First-principles data

r2SCAN+rVV10 gives amorphous germanium-selenium-sulfur (7 at.% Ge, 73 at.% Se and 20 at.% S) (remark: a learned potential made the glass) a gravimetric density of 3.813 g/cm³, an elastic modulus of 11.2 GPa, an average CN of 2.14, a bond length averaged over all bonds of 2.310 Å and an energy of formation of 0.0370 eV/atom.
r2SCAN+rVV10 gives amorphous In65Sn27Mg8 oxide (remark: a learned potential made the glass) a gravimetric density of 6.473 g/cm³, an elastic modulus of 106 GPa, a ⟨CN_cation⟩ of 5.55, a bond length averaged over all bonds of 2.119 Å and an energy of formation of -1.84 eV/atom.
r2SCAN+rVV10 gives amorphous Zn13.2Al12.8In11.1Ga5.5O57.4 (remark: a learned potential made the glass) a gravimetric density of 5.178 g/cm³, an elastic modulus of 114 GPa, a ⟨CN_cation⟩ of 4.73, a bond length averaged over all bonds of 1.975 Å and an energy of formation of -2.20 eV/atom.
r2SCAN+rVV10 gives amorphous Sn26.9Mg6.1Ga2.9O64.2 (remark: a learned potential made the glass) a gravimetric density of 6.082 g/cm³, an elastic modulus of 125 GPa, a ⟨CN_cation⟩ of 5.65, a bond length averaged over all bonds of 2.052 Å and an energy of formation of -1.92 eV/atom.
r2SCAN+rVV10 predicts that amorphous Zr19.4W10.4O70.1 (remark: a learned potential made the glass) has a gravimetric density of 5.753 g/cm³, an elastic modulus of 86.0 GPa, a ⟨CN_cation⟩ of 5.96, a bond length averaged over all bonds of 2.042 Å and an energy of formation of -3.05 eV/atom.
r2SCAN+rVV10 predicts that amorphous Sn71Ga29 oxide (remark: a learned potential made the glass) has a gravimetric density of 6.227 g/cm³, an elastic modulus of 127 GPa, a ⟨CN_cation⟩ of 5.56, a bond length averaged over all bonds of 2.031 Å and an energy of formation of -1.79 eV/atom.
r2SCAN+rVV10 predicts that amorphous germanium-arsenic-tellurium-sulfur (27 at.% Ge, 26 at.% As, 35 at.% Te and 12 at.% S) (remark: a learned potential made the glass) has a gravimetric density of 4.859 g/cm³, an elastic modulus of 24.0 GPa, an average CN of 2.81, a bond length averaged over all bonds of 2.532 Å and an energy of formation of 0.0186 eV/atom.
r2SCAN+rVV10 gives amorphous Si51Al49 oxynitride with 6% N (remark: a learned potential made the glass) a gravimetric density of 2.648 g/cm³, an elastic modulus of 104 GPa, a ⟨CN_cation⟩ of 4.14, a bond length averaged over all bonds of 1.718 Å and an energy of formation of -2.90 eV/atom.
r2SCAN+rVV10 gives amorphous Hf16.8Ge12.3Al5.1O65.8 (remark: a learned potential made the glass) a gravimetric density of 6.708 g/cm³, an elastic modulus of 118 GPa, a ⟨CN_cation⟩ of 5.42, a bond length averaged over all bonds of 1.971 Å and an energy of formation of -2.90 eV/atom.
r2SCAN+rVV10 predicts that amorphous Zr17Ti16.3O66.7 (remark: a learned potential made the glass) has a gravimetric density of 4.801 g/cm³, an elastic modulus of 137 GPa, a ⟨CN_cation⟩ of 6.21, a bond length averaged over all bonds of 2.054 Å and an energy of formation of -3.49 eV/atom.
r2SCAN+rVV10 gives amorphous Si22.4Y8.9Al4.3O64.5 (remark: a learned potential made the glass) a gravimetric density of 3.094 g/cm³, an elastic modulus of 80.0 GPa, a ⟨CN_cation⟩ of 4.59, a bond length averaged over all bonds of 1.882 Å and an energy of formation of -3.21 eV/atom.
r2SCAN+rVV10 predicts that amorphous In74Sn15Si11 oxide (remark: a learned potential made the glass) has a gravimetric density of 6.414 g/cm³, an elastic modulus of 105 GPa, a ⟨CN_cation⟩ of 5.49, a bond length averaged over all bonds of 2.103 Å and an energy of formation of -1.93 eV/atom.
r2SCAN+rVV10 gives amorphous Zr29Al8.7O44.9N17.4 (remark: a learned potential made the glass) a gravimetric density of 5.075 g/cm³, an elastic modulus of 143 GPa, a ⟨CN_cation⟩ of 5.73, a bond length averaged over all bonds of 2.093 Å and an energy of formation of -2.95 eV/atom.
r2SCAN+rVV10 gives amorphous La17.4Hf15.9Zr2.9O63.8 (remark: a learned potential made the glass) a gravimetric density of 7.460 g/cm³, an elastic modulus of 111 GPa, a ⟨CN_cation⟩ of 6.57, a bond length averaged over all bonds of 2.304 Å and an energy of formation of -3.76 eV/atom.
r2SCAN+rVV10 predicts that amorphous Si25.8P6.5O67.7 (remark: a learned potential made the glass) has a gravimetric density of 2.299 g/cm³, an elastic modulus of 60.2 GPa, a ⟨CN_cation⟩ of 4.03, a bond length averaged over all bonds of 1.606 Å and an energy of formation of -2.80 eV/atom.
r2SCAN+rVV10 gives amorphous La32Al8O60 (remark: a learned potential made the glass) a gravimetric density of 5.857 g/cm³, an elastic modulus of 89.6 GPa, a ⟨CN_cation⟩ of 6.12, a bond length averaged over all bonds of 2.380 Å and an energy of formation of -3.61 eV/atom.